Zr2IrAl3 (R-3m) was studied in r2SCAN, where its unscreened plasma energy of free electrons equals 3.90 eV, its least unscreened plasma energy over polarisations equals 3.60 eV, its lowest plasmon equals 18.04 eV, its plasmonic quality −ε1/ε2 at 633 nm equals 0.20, its sunlight absorbed by an opaque piece equals 41 % and its daylight through a 10 nm film equals 24 %.
MoAlGe (P3212) was studied in r2SCAN, where its unscreened plasma energy of free electrons equals 2.70 eV, its least unscreened plasma energy over polarisations equals 2.27 eV, its lowest plasmon equals 20.30 eV, its sunlight absorbed by an opaque piece equals 54 %, its daylight through a 10 nm film equals 26 % and its width of hyperbolic range equals 0.01 eV.
Nb3Ge2 (P4/mbm) was studied in r2SCAN, where its unscreened plasma energy of free electrons equals 3.74 eV, its least unscreened plasma energy over polarisations equals 2.70 eV, its lowest plasmon equals 20.13 eV, its plasmonic quality −ε1/ε2 at 633 nm equals 0.06, its sunlight absorbed by an opaque piece equals 42 % and its daylight through a 10 nm film equals 25 %.
Within r2SCAN, ScZrCu (I4mm) is found to have a unscreened plasma energy of free electrons of 3.28 eV, a least unscreened plasma energy over polarisations of 2.27 eV, a lowest plasmon of 14.35 eV, a plasmonic quality −ε1/ε2 at 633 nm of 0.04, a sunlight absorbed by an opaque piece of 40 % and a daylight through a 10 nm film of 22 %.
Pt2CuAu8 (C2/m) was studied in r2SCAN, where its unscreened plasma energy of free electrons equals 6.46 eV, its least unscreened plasma energy over polarisations equals 6.21 eV, its lowest plasmon equals 23.62 eV, its plasmonic quality −ε1/ε2 at 633 nm equals 0.53, its sunlight absorbed by an opaque piece equals 31 % and its daylight through a 10 nm film equals 29 %.
Within r2SCAN, NbAl10 (Fd-3m) is found to have a unscreened plasma energy of free electrons of 2.40 eV, a lowest plasmon of 16.20 eV, a plasmonic quality −ε1/ε2 at 633 nm of 0.20, a sunlight absorbed by an opaque piece of 33 %, a daylight through a 10 nm film of 12 % and a mean interband ε2 from 800 to 2500 nm of 65.
YSc2Pd4Al (R-3m) was studied in r2SCAN, where its unscreened plasma energy of free electrons equals 3.62 eV, its lowest plasmon equals 11.97 eV, its plasmonic quality −ε1/ε2 at 633 nm equals 0.54, its sunlight absorbed by an opaque piece equals 40 %, its daylight through a 10 nm film equals 42 % and its width of hyperbolic range equals 0.00 eV.
Within r2SCAN, ScAg2Zn6 (Immm) is found to have a unscreened plasma energy of free electrons of 5.23 eV, a least unscreened plasma energy over polarisations of 4.89 eV, a lowest plasmon of 11.39 eV, a plasmonic quality −ε1/ε2 at 633 nm of 0.48, a sunlight absorbed by an opaque piece of 30 % and a daylight through a 10 nm film of 21 %.
Within r2SCAN, BaPdPtGa3 (Cmcm) is found to have a unscreened plasma energy of free electrons of 2.89 eV, a least unscreened plasma energy over polarisations of 2.36 eV, a lowest plasmon of 10.68 eV, a sunlight absorbed by an opaque piece of 44 %, a daylight through a 10 nm film of 24 % and a width of hyperbolic range of 0.00 eV.
Ba3Ag4Au2 (C2/m) was studied in r2SCAN, where its unscreened plasma energy of free electrons equals 3.74 eV, its least unscreened plasma energy over polarisations equals 2.99 eV, its lowest plasmon equals 7.42 eV, its plasmonic quality −ε1/ε2 at 633 nm equals 0.45, its sunlight absorbed by an opaque piece equals 46 % and its daylight through a 10 nm film equals 40 %.
SrNi2Sn (P63/mmc) was studied in r2SCAN, where its unscreened plasma energy of free electrons equals 5.13 eV, its least unscreened plasma energy over polarisations equals 2.08 eV, its lowest plasmon equals 11.79 eV, its sunlight absorbed by an opaque piece equals 45 %, its daylight through a 10 nm film equals 37 % and its width of hyperbolic range equals 0.62 eV.
TiV (P4/nmm) was studied in r2SCAN, where its unscreened plasma energy of free electrons equals 3.87 eV, its lowest plasmon equals 9.20 eV, its sunlight absorbed by an opaque piece equals 43 %, its daylight through a 10 nm film equals 24 % and its mean interband ε2 from 800 to 2500 nm equals 34.
Sc3CuAl3Sn2 (P-62m) was studied in r2SCAN, where its unscreened plasma energy of free electrons equals 3.69 eV, its least unscreened plasma energy over polarisations equals 3.26 eV, its lowest plasmon equals 14.77 eV, its plasmonic quality −ε1/ε2 at 633 nm equals 0.01, its sunlight absorbed by an opaque piece equals 46 % and its daylight through a 10 nm film equals 23 %.
Cu4AuZn4 (I4/mmm) was studied in r2SCAN, where its unscreened plasma energy of free electrons equals 8.83 eV, its least unscreened plasma energy over polarisations equals 8.76 eV, its lowest plasmon equals 11.10 eV, its plasmonic quality −ε1/ε2 at 633 nm equals 2.5, its sunlight absorbed by an opaque piece equals 18 % and its daylight through a 10 nm film equals 38 %.
MgPdSi (P21/c) was studied in r2SCAN, where its unscreened plasma energy of free electrons equals 3.83 eV, its least unscreened plasma energy over polarisations equals 3.60 eV, its lowest plasmon equals 16.57 eV, its plasmonic quality −ε1/ε2 at 633 nm equals 0.11, its sunlight absorbed by an opaque piece equals 41 % and its daylight through a 10 nm film equals 28 %.
Sc2VFe3 (P63/mmc) was studied in r2SCAN, where its unscreened plasma energy of free electrons equals 2.95 eV, its least unscreened plasma energy over polarisations equals 2.66 eV, its lowest plasmon equals 15.25 eV, its plasmonic quality −ε1/ε2 at 633 nm equals 0.00, its sunlight absorbed by an opaque piece equals 42 % and its daylight through a 10 nm film equals 23 %.